Relaxed structures from a DFT study of Al on Si's site next to B on Si's site in SiC (P63mc)

They can include metastable forms and reference structures, such as a clean host or a free molecule. Learned potentials proposed many of the starting structures, and made any amorphous part.

A periodic cell (AlBC200Si198, charge -2), relaxed in DD-r2SCAN (15.1% exact exchange):
400
Lattice="15.3472 0 0 -7.6736 13.291 0 0 0 20.0951" pbc="T T T"
Si 3.069 0.002 0.003
Si 6.137 0.004 0.02
Si 15.339 0 0.007
Si 7.679 2.645 0.013
Si 1.533 2.658 0.002
Si 4.604 2.656 0.004
Si 10.746 2.65 0.006
Si 13.808 2.652 0.006
Si -3.069 5.314 0.003
Si 0 5.317 0.002
Si 3.069 5.318 0.004
Si 6.139 5.314 0.005
Si 9.209 5.312 0.004
Si -4.603 7.975 0.003
Si -1.531 7.974 0.003
Si 1.536 7.981 0.008
Si 4.599 7.983 0.008
Si 7.672 7.976 0.003
Si -6.14 10.635 0.003
Si -3.063 10.636 0.006
Si 0.005 10.625 0.017
Si 6.132 10.637 0.006
Si 4.584 13.282 0.046
Si 3.065 10.66 0.051
Si 1.57 13.283 0.066
C 6.081 0.036 1.862
C 7.686 2.64 1.889
C 13.804 2.647 1.886
C 1.531 2.658 1.885
C 4.598 2.671 1.886
C 10.753 2.673 1.883
C -3.07 5.316 1.884
C -0.001 5.316 1.884
C 3.07 5.32 1.886
C 6.141 5.317 1.886
C 9.209 5.316 1.885
C -1.543 7.962 1.884
C 1.548 7.978 1.887
C 4.6 7.991 1.888
C 7.673 7.975 1.885
C 10.741 7.974 1.885
C -3.069 10.633 1.886
C -0.002 10.551 1.855
C 6.139 10.633 1.883
C 9.206 10.632 1.885
C 3.069 10.741 1.923
C 4.53 13.24 1.921
C -4.622 13.29 1.885
C 1.712 13.272 1.903
C 7.657 13.288 1.887
Si 9.248 1.715 2.5
Si 12.255 1.73 2.506
Si -0.009 1.767 2.509
Si 3.069 1.772 2.509
Si 6.136 1.758 2.503
Si -1.539 4.422 2.51
Si 1.534 4.431 2.51
Si 4.602 4.432 2.511
Si 7.679 4.413 2.511
Si 10.746 4.424 2.51
Si -3.068 7.085 2.51
Si 0.005 7.098 2.508
Si 3.069 7.096 2.509
Si 6.133 7.096 2.511
Si 9.206 7.087 2.511
Si -1.516 9.745 2.502
Si -4.6 9.751 2.51
Si 1.546 9.787 2.5
Si 4.573 9.793 2.507
Si 7.666 9.751 2.51
Si -6.152 12.407 2.51
Si -3.06 12.419 2.503
Al 0.054 12.409 2.511
B 3.076 12.427 2.493
Si 6.093 12.408 2.508
C 3.069 12.41 4.292
C -0.001 1.772 4.402
C 3.068 1.773 4.402
C 6.138 1.77 4.402
C 9.212 1.772 4.401
C 12.276 1.773 4.4
C -1.535 4.43 4.402
C 1.534 4.431 4.402
C 4.603 4.431 4.403
C 7.674 4.429 4.403
C 10.743 4.431 4.403
C -3.07 7.088 4.403
C 0 7.089 4.402
C 3.069 7.09 4.402
C 6.138 7.09 4.403
C 9.207 7.088 4.403
C -4.605 9.747 4.403
C -1.534 9.746 4.402
C 1.531 9.75 4.4
C 4.605 9.75 4.4
C 7.673 9.747 4.402
C -6.141 12.406 4.403
C -3.07 12.407 4.403
C 6.138 12.404 4.401
C -0.001 12.404 4.491
Si 7.68 2.647 5.01
Si 10.739 2.65 5.015
Si 1.533 2.657 5.018
Si 4.609 2.654 5.018
Si 13.805 2.653 5.015
Si -0.001 5.319 5.018
Si 3.07 5.32 5.019
Si 6.14 5.316 5.018
Si 9.208 5.313 5.018
Si 12.276 5.315 5.019
Si -4.604 7.976 5.019
Si -1.533 7.981 5.018
Si 1.534 7.989 5.014
Si 4.602 7.985 5.014
Si 7.672 7.976 5.019
Si -6.14 10.634 5.018
Si -3.063 10.636 5.014
Si 0.003 10.65 5.024
Si 6.132 10.636 5.015
Si 3.064 10.67 4.973
Si -4.601 13.289 5.017
Si -1.517 13.282 5.025
Si 1.55 13.269 4.986
Si 4.571 13.274 4.979
Si 7.665 13.288 5.015
C -0.001 0 6.905
C 3.068 0.001 6.908
C 6.13 0.005 6.921
C 9.221 0.002 6.905
C -1.536 2.658 6.905
C 1.534 2.659 6.907
C 4.603 2.659 6.908
C 7.674 2.657 6.904
C 10.744 2.659 6.907
C -3.069 5.316 6.908
C 0 5.317 6.907
C 3.069 5.317 6.907
C 6.139 5.316 6.907
C 9.208 5.316 6.907
C -4.604 7.975 6.907
C -1.535 7.973 6.908
C 1.534 7.975 6.906
C 4.604 7.976 6.904
C 7.673 7.975 6.907
C -6.139 10.633 6.907
C -3.069 10.633 6.907
C -0.001 10.623 6.921
C 3.068 10.641 6.888
C 6.138 10.633 6.906
C 4.599 13.289 6.891
Si 1.533 0.885 7.531
Si 4.604 0.886 7.537
Si 7.681 0.88 7.524
Si 10.743 0.882 7.527
Si 13.804 0.882 7.521
Si -0.002 3.543 7.53
Si 3.07 3.545 7.532
Si 6.141 3.541 7.53
Si 9.209 3.54 7.53
Si 12.276 3.542 7.531
Si -1.535 6.203 7.532
Si 1.535 6.206 7.53
Si 4.604 6.205 7.53
Si 7.673 6.202 7.532
Si 10.743 6.202 7.532
Si -3.068 8.863 7.531
Si 0.001 8.862 7.536
Si 3.068 8.872 7.52
Si 6.137 8.863 7.53
Si 9.208 8.862 7.532
Si -4.603 11.52 7.531
Si -1.531 11.52 7.533
Si 1.537 11.523 7.524
Si 4.597 11.522 7.521
Si 7.671 11.519 7.53
C 1.533 0.886 9.425
C 4.601 0.888 9.431
C 7.675 0.886 9.424
C 10.746 0.887 9.426
C 13.811 0.886 9.42
C 0 3.544 9.425
C 3.069 3.545 9.426
C 6.139 3.544 9.425
C 9.208 3.544 9.425
C 12.278 3.545 9.425
C -1.535 6.202 9.426
C 1.535 6.203 9.425
C 4.604 6.203 9.425
C 7.673 6.203 9.425
C 10.743 6.203 9.426
C -3.07 8.861 9.426
C 0 8.858 9.43
C 3.069 8.863 9.42
C 6.139 8.861 9.424
C 9.208 8.861 9.425
C -4.605 11.519 9.426
C -1.536 11.519 9.429
C 1.535 11.519 9.425
C 4.603 11.52 9.421
C 7.673 11.519 9.424
Si 3.068 0.001 10.046
Si 6.14 0.001 10.044
Si 9.21 0 10.042
Si 12.277 0 10.042
Si 15.345 0.001 10.042
Si 1.534 2.658 10.044
Si 4.604 2.659 10.046
Si 7.674 2.656 10.043
Si 10.743 2.657 10.044
Si 13.812 2.657 10.042
Si -3.069 5.316 10.045
Si 0 5.317 10.044
Si 3.069 5.317 10.044
Si 6.138 5.316 10.044
Si 9.208 5.315 10.044
Si -4.604 7.975 10.045
Si -1.534 7.975 10.046
Si 1.536 7.976 10.044
Si 4.602 7.977 10.042
Si 7.673 7.975 10.044
Si -6.139 10.634 10.044
Si -3.069 10.634 10.045
Si 0.001 10.633 10.043
Si 3.069 10.635 10.041
Si 6.136 10.634 10.042
C -0.001 0 11.929
C 3.069 0 11.932
C 6.139 0.001 11.931
C 9.209 0 11.93
C 12.278 0 11.93
C -1.535 2.658 11.929
C 1.534 2.658 11.931
C 4.604 2.659 11.932
C 7.674 2.658 11.931
C 10.743 2.659 11.931
C -3.07 5.316 11.931
C 0 5.316 11.931
C 3.069 5.317 11.93
C 6.139 5.317 11.931
C 9.208 5.316 11.931
C -4.605 7.975 11.931
C -1.535 7.974 11.932
C 1.536 7.975 11.931
C 4.604 7.975 11.929
C 7.673 7.975 11.931
C -6.139 10.633 11.93
C -3.07 10.633 11.932
C 0 10.633 11.931
C 3.07 10.633 11.929
C 6.138 10.633 11.929
Si -0.001 1.772 12.559
Si 3.069 1.772 12.56
Si 6.14 1.772 12.561
Si 9.208 1.771 12.561
Si 12.277 1.771 12.559
Si -1.535 4.43 12.56
Si 1.535 4.431 12.56
Si 4.604 4.431 12.56
Si 7.673 4.429 12.561
Si 10.743 4.43 12.56
Si -3.07 7.088 12.56
Si 0.001 7.089 12.56
Si 3.07 7.089 12.56
Si 6.138 7.089 12.56
Si 9.208 7.088 12.56
Si -4.604 9.747 12.56
Si -1.534 9.748 12.561
Si 1.535 9.748 12.56
Si 4.603 9.748 12.56
Si 7.672 9.747 12.559
Si -6.14 12.405 12.56
Si -3.069 12.406 12.561
Si 0.001 12.405 12.561
Si 3.069 12.405 12.56
Si 6.138 12.405 12.559
C 0 1.772 14.45
C 3.069 1.773 14.45
C 12.278 1.772 14.449
C -1.535 4.43 14.45
C 1.535 4.43 14.45
C 4.604 4.431 14.45
C 10.743 4.431 14.449
C -3.07 7.088 14.449
C 0.001 7.089 14.45
C 3.07 7.089 14.45
C 9.208 7.088 14.45
C -1.534 9.747 14.45
C 1.535 9.747 14.45
C 4.604 9.747 14.45
C 7.673 9.747 14.45
C -6.14 12.405 14.45
C 3.069 12.405 14.449
C 6.139 12.405 14.448
C 6.139 1.772 14.451
C 9.208 1.772 14.45
C 7.673 4.429 14.452
C 6.138 7.089 14.451
C -4.604 9.747 14.45
C -3.069 12.406 14.451
C 0 12.405 14.45
Si 3.069 0 15.073
Si 6.141 0 15.079
Si 9.209 -0.001 15.078
Si 12.277 -0.001 15.075
Si 15.345 0 15.075
Si 1.534 2.658 15.074
Si 4.605 2.659 15.074
Si 7.674 2.656 15.078
Si 10.743 2.658 15.074
Si 13.812 2.657 15.075
Si -3.07 5.316 15.073
Si 0 5.317 15.074
Si 3.07 5.317 15.074
Si 6.139 5.316 15.075
Si 9.208 5.316 15.074
Si -4.604 7.975 15.073
Si -1.535 7.975 15.072
Si 1.537 7.976 15.075
Si 4.603 7.976 15.076
Si 7.673 7.975 15.074
Si -6.139 10.633 15.074
Si -3.068 10.633 15.075
Si 0.001 10.634 15.077
Si 3.069 10.634 15.077
Si 6.138 10.633 15.075
C 3.068 0 16.953
C 6.141 0.001 16.959
C 9.211 -0.001 16.956
C 15.345 0 16.957
C 1.534 2.658 16.955
C 4.604 2.66 16.953
C 7.675 2.655 16.96
C 10.744 2.659 16.953
C 13.812 2.656 16.957
C -3.07 5.316 16.954
C 0 5.316 16.955
C 3.07 5.317 16.956
C 6.139 5.316 16.957
C 9.208 5.316 16.956
C -4.604 7.974 16.955
C -1.536 7.974 16.952
C 1.538 7.975 16.955
C 4.603 7.976 16.959
C 7.673 7.975 16.956
C -6.139 10.633 16.955
C -3.069 10.633 16.955
C 0.001 10.633 16.956
C 3.069 10.635 16.956
C 6.138 10.633 16.956
C 4.605 13.289 16.952
Si 1.533 0.885 17.588
Si 4.604 0.887 17.587
Si 7.681 0.88 17.607
Si 10.746 0.884 17.593
Si 13.806 0.882 17.597
Si -0.002 3.543 17.588
Si 3.07 3.544 17.587
Si 6.141 3.541 17.591
Si 9.209 3.541 17.591
Si 12.277 3.543 17.588
Si -1.535 6.203 17.586
Si 1.535 6.205 17.589
Si 4.604 6.204 17.59
Si 7.674 6.202 17.588
Si 10.743 6.202 17.587
Si -3.068 8.862 17.588
Si 0.001 8.859 17.586
Si 3.069 8.869 17.599
Si 6.138 8.862 17.59
Si 9.208 8.861 17.587
Si -4.603 11.519 17.588
Si -1.532 11.519 17.595
Si 1.536 11.521 17.602
Si 4.601 11.521 17.596
Si 7.672 11.519 17.589
C 1.53 0.886 19.474
C 4.598 0.89 19.463
C 7.686 0.877 19.492
C 10.753 0.889 19.462
C 13.804 0.881 19.484
C -0.002 3.543 19.475
C 3.068 3.546 19.474
C 6.141 3.542 19.477
C 9.21 3.543 19.475
C 12.279 3.546 19.473
C -1.536 6.201 19.472
C 1.535 6.203 19.475
C 4.604 6.205 19.477
C 7.674 6.202 19.475
C 10.743 6.202 19.474
C -3.069 8.86 19.474
C 0 8.852 19.46
C 3.069 8.873 19.487
C 6.139 8.861 19.475
C 9.208 8.861 19.474
C -4.605 11.519 19.474
C -1.534 11.519 19.476
C 1.535 11.52 19.478
C 4.603 11.52 19.476
C 7.673 11.519 19.475

A periodic cell (AlBC200Si198), relaxed in r2SCAN:
400
Lattice="15.3893 0 0 -7.6947 13.3275 0 0 0 20.1545" pbc="T T T"
Si -0.001 0 -0.001
Si 6.155 0 -0.001
Si 9.233 0 -0.001
Si 12.311 0 -0.001
Si -1.54 2.666 -0.001
Si 7.695 2.666 -0.001
Si 10.772 2.666 -0.001
Si -3.079 5.332 -0.001
Si -0.001 5.332 -0.001
Si 3.077 5.332 -0.002
Si 6.156 5.332 -0.001
Si 9.233 5.332 -0.001
Si -4.617 7.997 -0.001
Si -1.54 7.998 0.001
Si 1.538 7.997 0
Si 4.616 7.997 0
Si 7.695 7.998 0.001
Si -6.156 10.662 -0.001
Si -3.079 10.662 -0.001
Si -0.002 10.662 0.001
Si 3.077 10.662 0
Si 6.156 10.662 0.001
C 0 -0.001 1.889
C 3.077 -0.001 1.888
C 6.155 -0.001 1.889
C 9.233 0 1.889
C 12.311 0 1.889
C -1.54 2.666 1.889
C 1.538 2.666 1.888
C 4.617 2.666 1.888
C 7.695 2.666 1.889
C 10.772 2.665 1.889
C -3.078 5.331 1.889
C -0.001 5.332 1.889
C 3.077 5.332 1.889
C 6.156 5.332 1.889
C 9.233 5.331 1.889
C -4.617 7.996 1.889
C -1.54 7.999 1.893
C 1.538 7.997 1.89
C 4.617 7.997 1.89
C 7.695 7.999 1.893
C -6.155 10.663 1.888
C -3.08 10.663 1.888
C -0.003 10.661 1.892
C 3.077 10.661 1.89
C 6.158 10.661 1.892
Si -0.002 1.776 2.518
Si 3.077 1.776 2.513
Si 6.157 1.776 2.518
Si 9.233 1.776 2.519
Si 12.311 1.776 2.519
Si -1.54 4.442 2.519
Si 1.538 4.444 2.517
Si 4.616 4.444 2.517
Si 7.695 4.442 2.519
Si 10.772 4.442 2.519
Si -3.079 7.108 2.519
Si -0.001 7.11 2.52
Si 3.077 7.109 2.519
Si 6.156 7.11 2.52
Si 9.234 7.108 2.519
Si -4.617 9.774 2.52
Si -1.545 9.777 2.527
Si 1.537 9.774 2.521
Si 4.618 9.774 2.521
Si 7.7 9.777 2.527
Si -6.156 12.437 2.519
Si -3.078 12.437 2.519
Si 0 12.438 2.519
Si 3.077 12.438 2.519
Si 6.155 12.438 2.519
C -0.001 1.775 4.413
C 3.077 1.783 4.412
C 6.156 1.775 4.413
C 9.233 1.776 4.415
C 12.311 1.776 4.415
C -1.54 4.441 4.415
C 1.538 4.444 4.413
C 4.617 4.444 4.413
C 7.695 4.441 4.415
C 10.772 4.441 4.415
C -3.079 7.106 4.415
C -0.003 7.11 4.416
C 3.077 7.108 4.416
C 6.157 7.11 4.416
C 9.233 7.106 4.415
C -4.617 9.769 4.411
C -1.553 9.781 4.429
C 1.535 9.774 4.418
C 4.62 9.774 4.418
C 7.708 9.781 4.429
C -6.155 12.438 4.415
C -3.08 12.438 4.415
C 0 12.437 4.412
C 3.077 12.438 4.414
C 6.155 12.437 4.412
Si 1.536 2.663 5.035
Si 4.619 2.663 5.035
Si 7.695 2.663 5.038
Si 10.772 2.664 5.038
Si 13.849 2.663 5.038
Si -0.003 5.332 5.037
Si 3.077 5.33 5.039
Si 6.158 5.332 5.037
Si 9.234 5.33 5.037
Si 12.31 5.33 5.037
Si -4.617 7.995 5.035
Si -1.544 8.001 5.038
Si 1.537 7.997 5.04
Si 4.618 7.997 5.04
Si 7.699 8.001 5.038
Si -0.008 10.663 5.043
Si 3.077 10.661 5.039
Si 6.163 10.663 5.043
Si -4.617 13.313 5.036
Si -1.539 13.324 5.036
Si 1.538 13.325 5.037
Si 4.616 13.325 5.037
Si 7.693 13.324 5.036
Si -6.129 10.668 5.066
Si -3.105 10.668 5.066
C 3.077 0.11 6.903
C 1.539 2.674 6.919
C 4.616 2.674 6.919
C 7.696 2.662 6.928
C 10.772 2.663 6.928
C 13.848 2.662 6.928
C -0.002 5.334 6.926
C 3.077 5.331 6.928
C 6.156 5.334 6.926
C 9.233 5.329 6.927
C 12.31 5.329 6.927
C -1.544 8.005 6.926
C 1.537 7.998 6.929
C 4.618 7.998 6.929
C 7.699 8.005 6.926
C 10.772 7.991 6.924
C -0.023 10.664 6.93
C 3.077 10.661 6.928
C 6.177 10.664 6.93
C -1.532 13.321 6.917
C 1.54 13.325 6.925
C 4.615 13.325 6.925
C 7.687 13.321 6.917
C -6.053 10.705 6.962
C -3.182 10.705 6.962
Si 1.507 0.874 7.581
Si 4.648 0.874 7.581
Si 7.699 0.882 7.562
Si 10.772 0.885 7.559
Si 13.845 0.882 7.562
Si 3.077 3.549 7.565
Si -0.01 3.553 7.567
Si 6.165 3.553 7.567
Si 9.235 3.551 7.56
Si 12.309 3.551 7.56
Si -1.547 6.221 7.562
Si 1.538 6.22 7.562
Si 4.617 6.22 7.562
Si 7.701 6.221 7.562
Si 10.772 6.215 7.559
Si -3.093 8.889 7.563
Si -0.004 8.889 7.56
Si 3.077 8.886 7.56
Si 6.159 8.889 7.56
Si 9.248 8.889 7.563
Si -1.583 11.549 7.566
Si 1.53 11.55 7.559
Si 4.624 11.55 7.559
Si 7.737 11.549 7.566
B -4.617 11.227 7.65
C -4.617 11.404 9.249
C 1.454 0.925 9.423
C 4.7 0.925 9.423
C -3.073 8.871 9.449
C 9.227 8.871 9.449
C 7.715 0.889 9.455
C 10.772 0.89 9.454
C 13.828 0.889 9.455
C 3.077 3.55 9.455
C -0.01 3.567 9.455
C 6.164 3.567 9.455
C 9.235 3.557 9.454
C 12.309 3.557 9.454
C -1.541 6.222 9.453
C 1.539 6.22 9.455
C 4.616 6.22 9.455
C 7.696 6.222 9.453
C 10.772 6.221 9.453
C 0.002 8.887 9.454
C 3.077 8.885 9.454
C 6.153 8.887 9.454
C -1.533 11.557 9.454
C 1.54 11.551 9.454
C 4.614 11.551 9.454
C 7.687 11.557 9.454
Si -6.156 10.673 10.048
Si -3.079 10.673 10.048
Al -4.617 13.309 10.024
Si 6.167 0.014 10.076
Si 9.24 0.001 10.079
Si 12.304 0.001 10.079
Si 15.377 0.014 10.076
Si 1.53 2.659 10.075
Si 4.624 2.659 10.075
Si 7.697 2.666 10.079
Si 10.772 2.666 10.078
Si 13.846 2.666 10.079
Si -3.079 5.333 10.08
Si 0 5.336 10.081
Si 3.077 5.327 10.079
Si 6.155 5.336 10.081
Si 9.233 5.333 10.08
Si -4.617 8 10.081
Si -1.532 7.999 10.08
Si 1.54 7.998 10.079
Si 4.614 7.998 10.079
Si 7.686 7.999 10.08
Si 0.001 10.666 10.077
Si 3.077 10.663 10.077
Si 6.154 10.666 10.077
C -6.15 10.669 11.946
C -3.085 10.669 11.946
C 6.158 0.002 11.967
C 9.235 0 11.968
C 12.309 0 11.968
C 15.386 0.002 11.967
C -1.541 2.667 11.967
C 1.538 2.664 11.966
C 4.617 2.664 11.966
C 7.695 2.667 11.967
C 10.772 2.667 11.967
C -3.079 5.333 11.967
C -0.001 5.333 11.968
C 3.077 5.33 11.967
C 6.155 5.333 11.968
C 9.233 5.333 11.967
C -4.617 7.999 11.966
C -1.539 7.998 11.966
C 1.539 7.997 11.967
C 4.616 7.997 11.967
C 7.694 7.998 11.966
C 0 10.664 11.965
C 3.077 10.662 11.967
C 6.155 10.664 11.965
C -4.617 13.315 12.014
Si 0 1.776 12.597
Si 3.077 1.758 12.593
Si 6.154 1.776 12.597
Si 9.233 1.777 12.598
Si 12.311 1.777 12.598
Si -1.54 4.443 12.597
Si 1.539 4.438 12.597
Si 4.615 4.438 12.597
Si 7.694 4.443 12.598
Si 10.772 4.443 12.598
Si -3.079 7.111 12.597
Si 0 7.11 12.599
Si 3.077 7.108 12.598
Si 6.154 7.11 12.599
Si 9.233 7.111 12.597
Si -4.617 9.782 12.587
Si -1.545 9.781 12.588
Si 1.538 9.775 12.597
Si 4.617 9.775 12.597
Si 7.699 9.781 12.588
Si -6.147 12.447 12.597
Si -3.088 12.447 12.597
Si -0.002 12.442 12.597
Si 3.077 12.439 12.599
Si 6.156 12.442 12.597
C -0.001 1.777 14.494
C 3.077 1.782 14.496
C 6.155 1.777 14.494
C 9.233 1.778 14.493
C 12.311 1.778 14.493
C -1.54 4.443 14.493
C 1.538 4.444 14.493
C 4.617 4.444 14.493
C 7.694 4.443 14.493
C 10.772 4.444 14.493
C -3.079 7.109 14.492
C -0.001 7.109 14.493
C 3.077 7.109 14.493
C 6.155 7.109 14.493
C 9.233 7.109 14.492
C -4.617 9.777 14.487
C -1.541 9.775 14.486
C 1.538 9.774 14.493
C 4.616 9.774 14.493
C 7.696 9.775 14.486
C -6.164 12.436 14.499
C -3.071 12.436 14.499
C 0.001 12.44 14.493
C 3.077 12.439 14.494
C 6.153 12.44 14.493
Si -0.001 -0.001 15.117
Si 3.077 -0.001 15.109
Si 6.155 -0.001 15.117
Si 9.233 0 15.116
Si 12.311 0 15.116
Si -1.539 2.665 15.116
Si 1.54 2.665 15.116
Si 4.615 2.665 15.116
Si 7.693 2.665 15.116
Si 10.772 2.666 15.116
Si -3.078 5.332 15.115
Si 0 5.331 15.115
Si 3.077 5.331 15.115
Si 6.155 5.331 15.115
Si 9.233 5.332 15.115
Si -4.617 8.001 15.113
Si -1.54 7.999 15.113
Si 1.538 7.997 15.116
Si 4.616 7.997 15.116
Si 7.695 7.999 15.113
Si -6.157 10.664 15.115
Si -3.078 10.664 15.115
Si -0.002 10.663 15.113
Si 3.077 10.663 15.116
Si 6.157 10.663 15.113
C -0.002 0.001 17.007
C 3.077 0 17.004
C 6.157 0.001 17.007
C 9.233 0 17.006
C 12.311 0 17.006
C -1.54 2.666 17.006
C 1.538 2.667 17.006
C 4.617 2.667 17.006
C 7.695 2.666 17.006
C 10.772 2.666 17.005
C -3.078 5.332 17.005
C -0.001 5.332 17.006
C 3.077 5.332 17.005
C 6.155 5.332 17.006
C 9.233 5.332 17.005
C -4.617 7.998 17.004
C -1.54 7.998 17.004
C 1.538 7.997 17.006
C 4.616 7.997 17.006
C 7.694 7.998 17.004
C -6.156 10.661 17.006
C -3.079 10.661 17.006
C -0.001 10.662 17.004
C 3.077 10.662 17.006
C 6.156 10.662 17.004
Si 1.539 0.888 17.634
Si 4.616 0.888 17.634
Si 7.694 0.889 17.636
Si 10.772 0.889 17.635
Si 13.85 0.889 17.636
Si -0.001 3.554 17.635
Si 3.077 3.554 17.634
Si 6.155 3.554 17.635
Si 9.233 3.555 17.635
Si 12.311 3.555 17.635
Si -1.54 6.221 17.635
Si 1.538 6.22 17.635
Si 4.616 6.22 17.635
Si 7.694 6.221 17.635
Si 10.772 6.221 17.634
Si -3.079 8.886 17.635
Si -0.001 8.886 17.635
Si 3.077 8.885 17.636
Si 6.156 8.886 17.635
Si 9.233 8.886 17.635
Si -4.617 11.551 17.633
Si -1.54 11.551 17.635
Si 1.538 11.551 17.635
Si 4.617 11.551 17.635
Si 7.695 11.551 17.635
C 1.538 0.889 19.531
C 4.616 0.889 19.531
C 7.694 0.889 19.532
C 10.772 0.889 19.531
C 13.85 0.889 19.532
C -0.001 3.555 19.532
C 3.077 3.554 19.531
C 6.156 3.555 19.532
C 9.233 3.555 19.531
C 12.311 3.555 19.531
C -1.54 6.221 19.532
C 1.538 6.22 19.531
C 4.616 6.22 19.531
C 7.694 6.221 19.532
C 10.772 6.22 19.531
C -3.079 8.885 19.531
C -0.001 8.885 19.532
C 3.077 8.885 19.532
C 6.156 8.885 19.532
C 9.233 8.885 19.531
C -4.617 11.55 19.53
C -1.539 11.55 19.531
C 1.538 11.55 19.532
C 4.617 11.55 19.532
C 7.694 11.55 19.531
Si 3.077 -0.001 20.152
Si 1.538 2.665 20.151
Si 4.617 2.665 20.151
